Calculated properties

## HgSc2Se2Te2 (No. 5), biaxial ε∥ = +1.5%, (001) plane
HSE06 results
calculated band gap: 1.8 eV

## Au-Zn-Al compound AuZn2Al (No. 119), fixed CuZn2Al cell
HSE06 results
calculated band gap: 0.0 eV

## La-Au-Zn-Cd compound LaAu2ZnCd (No. 22)
GGA-PBEsol results
calculated band gap: 0.0 eV

## wurtzite BP (No. 186), -1.6% uniaxial strain parallel to [11-20]
HSE06 results
calculated band gap: 1.6 eV
experimental value: unstrained BP (adamantine, F-43m): band gap 2.0 eV (300 K)

## palladium copper antimonide (PdCu4Sb) (No. 216), at a pressure of 4 GPa
HSE06 results
calculated band gap: 0.0 eV

## ZnN2F2 (No. 12)
PBEsol+D3 results
remark: doubtful: the cell isn't fully relaxed
calculated band gap: 5.2 eV

## yttrium silver gold sulfide (Y2AgAuS4) (No. 6)
HSE06 results
calculated band gap: 2.3 eV

## magnesium aluminum selenide (MgAl2Se4) (No. 166), fixed MgAl2S4 cell
M05 results
calculated band gap: 3.4 eV

## beryllium cadmium sulfide (BeCd3S4) (No. 121)
PBEsol+D3(BJ)+SOC results
calculated band gap: 1.5 eV

## Al2GeTe (No. 122)
B3LYP+SOC results
calculated band gap: 2.1 eV

## Rh3Al (Pm-3m), on the lattice of Rh3Ga
LDA (VWN) results
calculated band gap: 0.0 eV

## CsRbCdBe2O4 (No. 8)
r²SCAN results
calculated band gap: 3.0 eV

## copper tin antimonide (Cu4SnSb) (No. 123), fixed Ag4SnSb cell
HSE06 results
calculated band gap: 0.0 eV

## lead titanium oxide (Pb2Ti3O8) (No. 12), +1.5% biaxial strain in (010), no Poisson relaxation
LDA results
calculated band gap: 1.5 eV

## Pb2MgSSe2 (Imm2), +0.75% uniaxial strain along [100]
HSE06 results
calculated band gap: 1.1 eV

## Ti-Zr-Mo compound TiZrMo4 (No. 216)
EV93 results
calculated band gap: 0.0 eV

## BSe (No. 42)
TASK results
calculated band gap: 2.7 eV

## Mg-Cu-Zn compound MgCuZn2 (No. 139)
GGA-PBEsol results
calculated band gap: 0.0 eV

## barium strontium niobium oxide (BaSrNb2O6) (No. 225)
HISS results
calculated band gap: 0.0 eV

## SiO2 (No. 14), biaxial ε∥ = -2.4%, (001) plane
LDA results
calculated band gap: 5.6 eV
experimental value: unstrained SiO2 (α-quartz, P3121): band gap 8.9 eV

## sodium thorium phosphide (Na2ThP2) (No. 164), uniaxial ε_[0001] = +4.5%, ε⊥ = 0
HSE06 results
calculated band gap: 1.9 eV

## sodium strontium thallium chloride (NaSr2TlCl6) (No. 146)
r²SCAN results
calculated band gap: 4.8 eV

## Pd3Sn (I4/mmm), on the lattice of Ni3Sn
HSE06 results
calculated band gap: 0.0 eV

## SiAsN (No. 198)
GGA-PBEsol results
calculated band gap: 0.8 eV